At the SevenNet-0+D3(BJ) (machine-learned potential) level, Sb substituting for Ti in TiSnS2Se2 (P3m1) (1 in 4) (remark: doubtful: it relaxed to a cell whose proportions differ from the given one's by over 8%) shows a substitution energy of 2.52 eV.